DFT results

I41/a SrZnF4(001) on I4mm BaSrTi2O6(110) [perovskite (100)] / r2SCAN+rVV10 / work of separation 1.45 J m⁻² / closest atomic contact across the interface 1.96 Å / interface dipole potential 0.864 eV
Im-3m Li(100) on Pm-3m LuPd(111), fit 3 / r2SCAN+rVV10 / work of separation 1.70 J m⁻² / closest atomic contact across the interface 2.49 Å / ΔΦ (Li relative to LuPd) -0.852 eV
Pm-3m Ba3SnO(110) on a Cmcm LaRh(010) substrate / r2SCAN+rVV10 / work of separation 0.631 J m⁻² / closest atomic contact across the interface 2.95 Å / ΔΦ (Ba3SnO relative to LaRh) -1.11 eV
Pm-3m NbO(100) on Fm-3m TiC(100) / r2SCAN+rVV10 / work of separation 5.05 J m⁻² / closest atomic contact across the interface 2.12 Å / ΔΦ (NbO relative to TiC) -1.27 eV
P63/mmc CaIn2P2(10-10) on a F-43m gallium arsenide (110) substrate / r2SCAN+rVV10 / work of separation 0.374 J m⁻² / closest atomic contact across the interface 2.76 Å / interface dipole potential -0.311 eV
P3121 GeO2(10-11) on R-3c Al2O3(01-12) / r2SCAN+rVV10 / work of separation 1.87 J m⁻² / closest atomic contact across the interface 1.78 Å / interface dipole potential 1.09 eV
Fm-3m yttrium dodecaboride (110) on a R-3c alumina(01-12) substrate, coincidence cell 4 / r2SCAN+rVV10 (remark: this method failed a lab check: work of separation) / work of separation 1.81 J m⁻²
Pmn21 tantalum iridium telluride (001) on a P6/mmm LaGa2(10-11) substrate / r2SCAN+rVV10 / work of separation 0.783 J m⁻² / closest atomic contact across the interface 2.85 Å / ΔΦ (TaIrTe4 relative to LaGa2) 0.926 eV
R32 trinickel diselenide (10-11) on a Pna21 cadmium diphosphide (100) substrate / r2SCAN+rVV10 (remark: this method failed a lab check: work of separation) / work of separation 0.701 J m⁻²
P4/nmm bismuth oxyiodide (001) on a R-3m cesium oxide (10-14) substrate / r2SCAN+rVV10 / work of separation 0.461 J m⁻² / closest atomic contact across the interface 3.71 Å / interface dipole potential 2.57 eV
Pca21 zirconia(110) on a R-3 zinc silicate (11-20) substrate / r2SCAN+rVV10 / work of separation 1.72 J m⁻² / closest atomic contact across the interface 1.89 Å / interface dipole potential -2.22 eV
Pnma potassium sulfate (010) on a Pn-3m cuprous oxide (110) substrate / r2SCAN+rVV10 / work of separation 0.633 J m⁻² / closest atomic contact across the interface 1.89 Å / interface dipole potential -1.26 eV
Cmcm Nb2B3(010) on P42/mnm ZnF2(110) / r2SCAN+rVV10 (remark: this method failed a lab check: work of separation) / work of separation 1.61 J m⁻²
Fm-3m zirconia(111) on a Fm-3m cesium hexachlorostannate (111) substrate / r2SCAN+rVV10 / work of separation 0.382 J m⁻² / closest atomic contact across the interface 3.08 Å / interface dipole potential 0.879 eV
Fm-3m TaN(100) on P4/mcc NbTe4(100) / r2SCAN+rVV10 / work of separation 1.16 J m⁻² / closest atomic contact across the interface 2.85 Å / ΔΦ (TaN relative to NbTe4) -2.00 eV
P63/mmc NbSe2(0001) on Fm-3m BaF2(110) / r2SCAN+rVV10 (remark: this method failed a lab check: work of separation) / work of separation 0.261 J m⁻²
Fm-3m TiN(100) on P63/mmc AlTi4N3(0001) / r2SCAN+rVV10 / work of separation 3.10 J m⁻² / closest atomic contact across the interface 2.11 Å / ΔΦ (TiN relative to AlTi4N3) -1.99 eV
I4/mmm indium(101) on a Fm-3m copper(111) substrate, coincidence cell 2 / r2SCAN+rVV10 / work of separation 2.03 J m⁻² / closest atomic contact across the interface 2.54 Å / ΔΦ (In relative to Cu) -0.938 eV
interface between nickel monoaluminide (110) and Nb-ended Nb2AlC(0001) (211 MAX structure) / r2SCAN+rVV10 / work of separation 4.37 J m⁻² / min(W_sep, 2γ_metal) 4.00 J m⁻² / contact angle θ 0 deg / interfacial separation 2.22 Å
Pnma barium bromide (100) on a R-3c alumina(01-12) substrate, coincidence cell 2 / r2SCAN+rVV10 / work of separation 0.614 J m⁻² / closest atomic contact across the interface 2.49 Å / interface dipole potential 0.0734 eV
Fm-3m gold(111) on a P3121 gallium arsenate (0001) substrate, coincidence cell 3 / r2SCAN+rVV10 (remark: this method failed a lab check: work of separation) / work of separation 0.897 J m⁻²
P-1 HZO(001) [baddeleyite (001)] on a Fm-3m hafnium oxide (110) substrate, coincidence cell 2 / r2SCAN+rVV10 / work of separation 2.05 J m⁻² / closest atomic contact across the interface 1.98 Å / interface dipole potential 1.01 eV
P63/mmc thallium indium disulfide (0001) on a R-3m NaInS2(10-11) substrate / r2SCAN+rVV10 / work of separation 0.525 J m⁻² / closest atomic contact across the interface 2.64 Å / interface dipole potential 0.0364 eV
I-42d MgGeP2(001) on C2/c V2Se9(110) / r2SCAN+rVV10 / work of separation 1.20 J m⁻² / closest atomic contact across the interface 2.27 Å / interface dipole potential -0.458 eV
P4/nmm bismuth oxyfluoride (001) on an Immm LiC(011) substrate / r2SCAN+rVV10 / work of separation 0.701 J m⁻² / closest atomic contact across the interface 1.93 Å / interface dipole potential 0.0483 eV
P63/mmc Zr3Al3C5(0001) on a C2/m alumina(100) substrate / r2SCAN+rVV10 (remark: this method failed a lab check: work of separation) / work of separation 0.889 J m⁻²
Cmcm ZrGe2(010) on Fm-3m TiN(100) / r2SCAN+rVV10 / work of separation 1.71 J m⁻² / closest atomic contact across the interface 2.16 Å / ΔΦ (ZrGe2 relative to TiN) 0.891 eV
I4/mmm Ba4Sb2O(001) on a C2/c bismuth vanadate (010) substrate / r2SCAN+rVV10 / work of separation 0.987 J m⁻² / closest atomic contact across the interface 2.63 Å / interface dipole potential -1.52 eV
I4/mcm strontium disulfide (100) on a R-3m bismuth telluride (0001) substrate / r2SCAN+rVV10 / work of separation 0.356 J m⁻² / closest atomic contact across the interface 3.34 Å / interface dipole potential -0.0708 eV
Fm-3m gold(111) on a Fm-3m calcium fluoride (111) substrate / r2SCAN+rVV10 (remark: this method failed a lab check: work of separation) / work of separation 0.428 J m⁻²
I4/mmm indium(101) on a P-6m2 tungsten mononitride (0001) substrate / r2SCAN+rVV10 / work of separation 3.21 J m⁻² / closest atomic contact across the interface 2.71 Å / ΔΦ (In relative to WN) -1.30 eV
I41/amd tin(100) on a R-3m Bi4Se3(0001) substrate, coincidence cell 2 / r2SCAN+rVV10 / work of separation 0.555 J m⁻² / closest atomic contact across the interface 3.29 Å / ΔΦ (Sn relative to Bi4Se3) -0.330 eV